## dissociative electron ionisation of an isolated TiF<sub>4</sub>(NH<sub>3</sub>) molecule giving neutral TiF<sub>3</sub>(NH<sub>3</sub>), F⁺ and 2 outgoing electrons
r2SCAN-D4//ωB97X-D3(BJ) results
remark: not checked against measurements
thermochemical threshold energy at 0 K: 23.45 eV

## dissociative electron ionisation of an isolated MgHCl molecule giving neutral MgCl, H⁺ and 2 outgoing electrons
CCSD(T)//ωB97X-D3(BJ) results
remark: not checked against measurements
thermochemical threshold energy at 0 K: 16.55 eV

## dissociative ionization of gas-phase GeF<sub>3</sub>I by electron impact to give GeF<sub>3</sub>⁺ + I + 2e⁻
B2GP-PLYP-D3(BJ)//ωB97X-D3(BJ) results
remark: not checked against measurements
thermochemical threshold energy at 0 K: 12.85 eV

## dipolar dissociation (DD) channel e⁻ + NiOCl → Cl⁻ + [NiO]⁺ + e⁻ (gas phase)
PBE0-D3(BJ)//ωB97X-D3(BJ) results
remark: not checked against measurements
thermochemical threshold energy at 0 K: 9.24 eV

## the gas-phase dissociative ionization e⁻ + SiCl3(OtBu) → SiCl2(OtBu)⁺ + Cl + 2 e⁻
B2GP-PLYP-D3(BJ)//ωB97X-D3(BJ) results
remark: not checked against measurements
thermochemical threshold energy at 0 K: 11.61 eV

## gas-phase dissociative electron attachment e⁻ + SiCl3(NEt2) → SiCl2(NEt2) + Cl⁻
PBE0-D3(BJ)//ωB97X-D3(BJ) results
remark: not checked against measurements
thermochemical threshold energy at 0 K: 1.10 eV

## dissociative electron ionisation of an isolated SiHFClI molecule giving neutral SiHClI, F⁺ and 2 outgoing electrons
r2SCAN-D4//ωB97X-D3(BJ) results
remark: not checked against measurements
thermochemical threshold energy at 0 K: 23.83 eV

## gas-phase dissociative electron attachment e⁻ + SiEtF3 → SiEtF2⁻ + F
CCSD(T)//ωB97X-D3(BJ) results
remark: not checked against measurements
thermochemical threshold energy at 0 K: 5.46 eV

## dissociation of an isolated WCl<sub>2</sub>Br<sub>3</sub> molecule into WClBr<sub>3</sub> and Cl⁻ upon capture of a free electron
ωB97M-V//ωB97X-D3(BJ) results
remark: not checked against measurements
thermochemical threshold energy at 0 K: -1.02 eV

## gas-phase dissociative electron attachment e⁻ + Fe(CO)3(NMe3) → Fe(CO)2(NMe3)⁻ + CO
ωB97M-V//ωB97X-D3(BJ) results
remark: not checked against measurements; the double hybrid and the other functionals disagree; a ground state's spin is unsure; spin-contaminated
thermochemical threshold energy at 0 K: 1.45 eV

## the gas-phase dissociative electron attachment e⁻ + HfH2F2 → HfH2F⁻ + F
r2SCAN-D4//ωB97X-D3(BJ) results
remark: not checked against measurements
thermochemical threshold energy at 0 K: 6.63 eV

## gas-phase dissociative electron attachment e⁻ + HfCl2(OMe) → HfCl(OMe) + Cl⁻
PBE0-D3(BJ)//ωB97X-D3(BJ) results
remark: not checked against measurements; the spin-orbit correction may lower a closed shell slightly too much
thermochemical threshold energy at 0 K: 1.76 eV

## gas-phase dissociative electron attachment e⁻ + SiCl(NMe2) → SiCl + NMe2⁻
B2GP-PLYP-D3(BJ)//ωB97X-D3(BJ) results
remark: not checked against measurements
thermochemical threshold energy at 0 K: 3.59 eV

## dissociative electron ionisation of an isolated Ge<sub>2</sub>H<sub>4</sub> molecule giving neutral GeH<sub>2</sub>GeH, H⁺ and 2 outgoing electrons, parent molecule: digermene
ωB97M-V//ωB97X-D3(BJ) results
remark: not checked against measurements; unsure, as CCSD(T) disagrees
thermochemical threshold energy at 0 K: 16.16 eV

## gas-phase dissociative electron attachment e⁻ + SnMe3(acac) → SnMe3⁻ + acac, acac: acetylacetonato
ωB97M-V//ωB97X-D3(BJ) results
remark: not checked against measurements
thermochemical threshold energy at 0 K: 1.72 eV

## dipolar dissociation (DD) channel e⁻ + ZrCl<sub>3</sub>I → I⁻ + [ZrCl<sub>3</sub>]⁺ + e⁻ (gas phase)
CCSD(T)//ωB97X-D3(BJ) results
remark: not checked against measurements
thermochemical threshold energy at 0 K: 8.31 eV